DFT results

1. 2H-MoTe₂, tin-on-tellurium substitution (SnTe): r2SCAN+rVV10 with HSE06 band edges (remark: a charge may not be stable) lowest stable net charge -2 e
2. wurtzite BeO (space group P63mc), Zn on Be's site: DD-RSH-CAM lowest stable net charge -2 e